Calculated properties

Y₂Mn₂FeCoGe₄ (space group C222, no. 21) was studied in PBEsol+DMFT, where its largest paramagnetic-state d-shell local moment at long times equals 2.996 μB and its max. instantaneous d moment equals 3.277 μB.
CuNb₂Sb₃ (space group P-4m2, no. 115) (uniaxially strained by -1.5% along [001]) was studied in PBEsol+DMFT, where its largest paramagnetic-state d-shell local moment at long times equals 0.171 μB, its max. instantaneous d moment equals 1.765 μB and its quasiparticle mass enhancement factor m*/m_b equals 1.135.
Ti₂CoAl₃ (space group R-3m, no. 166) was studied in PBEsol+DMFT, where its largest paramagnetic-state d-shell local moment at long times equals 0.313 μB, its max. instantaneous d moment equals 1.659 μB and its quasiparticle mass enhancement factor m*/m_b equals 1.314.
CuInNO (space group Pmc2₁, no. 26) was studied in PBEsol+DMFT, where its largest paramagnetic-state d-shell local moment at long times equals 0.045 μB, its max. instantaneous d moment equals 0.541 μB and its quasiparticle mass enhancement factor m*/m_b equals 1.040.
NbAu3 (space group P4/mmm) was studied in PBEsol+DMFT, where its largest paramagnetic-state d-shell local moment at long times equals 0.129 μB, its max. instantaneous d moment equals 1.766 μB and its quasiparticle mass enhancement factor m*/m_b equals 1.101.
Within PBEsol+DMFT, Zr₂Co₂Ag (space group Immm, no. 71) (ε_biax = +1.5% in the (001) plane, all other strains zero) is found to have a largest paramagnetic-state d-shell local moment at long times of 0.256 μB, a max. instantaneous d moment of 1.463 μB and a quasiparticle mass enhancement factor m*/m_b of 1.318.
Within PBEsol+DMFT, BaTiMnAs2O (space group Pmmm) is found to have a largest paramagnetic-state d-shell local moment at long times of 3.772 μB and a max. instantaneous d moment of 3.913 μB.
NiZnGaAl (space group F-43m, no. 216) was studied in PBEsol+DMFT, where its largest paramagnetic-state d-shell local moment at long times equals 0.035 μB, its max. instantaneous d moment equals 0.951 μB and its quasiparticle mass enhancement factor m*/m_b equals 1.091.
Within PBEsol+DMFT, LaFe₂C₂ (space group I4/mmm, no. 139) ((001) in-plane biaxial strain of +3%) is found to have a largest paramagnetic-state d-shell local moment at long times of 0.124 μB, a max. instantaneous d moment of 1.716 μB and a quasiparticle mass enhancement factor m*/m_b of 1.216.
LaFeGa₅ (space group P4/mmm, no. 123) was studied in PBEsol+DMFT (remark: not the ground state), where its largest paramagnetic-state d-shell local moment at long times equals 0.530 μB, its max. instantaneous d moment equals 1.832 μB and its quasiparticle mass enhancement factor m*/m_b equals 1.429.
Tl₂MnSnTe₄ (space group I-42m, no. 121) was studied in PBEsol+DMFT, where its largest paramagnetic-state d-shell local moment at long times equals 4.799 μB and its max. instantaneous d moment equals 4.821 μB.
Within PBEsol+DMFT, Fe2AlSi (space group Fm-3m) is found to have a largest paramagnetic-state d-shell local moment at long times of 0.190 μB, a max. instantaneous d moment of 1.589 μB and a quasiparticle mass enhancement factor m*/m_b of 1.351.
Sc3VP4 (space group P3m1) was studied in PBEsol+DMFT, where its largest paramagnetic-state d-shell local moment at long times equals 0.738 μB, its max. instantaneous d moment equals 2.033 μB and its quasiparticle mass enhancement factor m*/m_b equals 1.493.
RhGaS (space group Pmn2₁, no. 31) was studied in PBEsol+DMFT, where its largest paramagnetic-state d-shell local moment at long times equals 0.000 μB and its max. instantaneous d moment equals 1.217 μB.
Within PBEsol+DMFT, PtNiSe₄ (space group P2/m, no. 10) is found to have a largest paramagnetic-state d-shell local moment at long times of 0.086 μB, a max. instantaneous d moment of 0.985 μB and a quasiparticle mass enhancement factor m*/m_b of 1.094.
Within PBEsol+DMFT, A15 Mo₃Sn (space group Pm-3n, no. 223) is found to have a largest paramagnetic-state d-shell local moment at long times of 0.072 μB, a max. instantaneous d moment of 1.768 μB and a quasiparticle mass enhancement factor m*/m_b of 1.120.
Within PBEsol+DMFT, Hf₂NbRh₆Zn₃ (space group Immm, no. 71) (-2.25% [010] uniaxial strain, lateral dimensions fixed) is found to have a largest paramagnetic-state d-shell local moment at long times of 0.070 μB, a max. instantaneous d moment of 1.677 μB and a quasiparticle mass enhancement factor m*/m_b of 1.085.
Within PBEsol+DMFT, HfZrVN₃ (space group P6₃mc, no. 186) is found to have a largest paramagnetic-state d-shell local moment at long times of 0.195 μB, a max. instantaneous d moment of 1.737 μB and a quasiparticle mass enhancement factor m*/m_b of 1.210.
Within PBEsol+DMFT, TiTaAlC (space group P-3m1, no. 164) is found to have a largest paramagnetic-state d-shell local moment at long times of 0.038 μB, a max. instantaneous d moment of 1.551 μB and a quasiparticle mass enhancement factor m*/m_b of 1.047.
HfTiSe₂Te₂ (space group P2/m, no. 10) (uniaxially strained by -1% along [010]) was studied in PBEsol+DMFT, where its largest paramagnetic-state d-shell local moment at long times equals 0.113 μB, its max. instantaneous d moment equals 1.508 μB and its quasiparticle mass enhancement factor m*/m_b equals 1.110.
Within PBEsol+DMFT, ZrTiSi (space group Ima2, no. 46) is found to have a largest paramagnetic-state d-shell local moment at long times of 0.114 μB, a max. instantaneous d moment of 1.633 μB and a quasiparticle mass enhancement factor m*/m_b of 1.102.
Within PBEsol+DMFT, Z phase (TaCrN) ((001) in-plane biaxial strain of -1.5%) is found to have a largest paramagnetic-state d-shell local moment at long times of 0.099 μB, a max. instantaneous d moment of 1.857 μB and a quasiparticle mass enhancement factor m*/m_b of 1.186.
V3C2N (space group Immm) was studied in PBEsol+DMFT, where its largest paramagnetic-state d-shell local moment at long times equals 0.213 μB, its max. instantaneous d moment equals 1.742 μB and its quasiparticle mass enhancement factor m*/m_b equals 1.280.
Within PBEsol+DMFT, AlVGe (space group P4/nmm, no. 129) is found to have a largest paramagnetic-state d-shell local moment at long times of 0.276 μB, a max. instantaneous d moment of 1.822 μB and a quasiparticle mass enhancement factor m*/m_b of 1.278.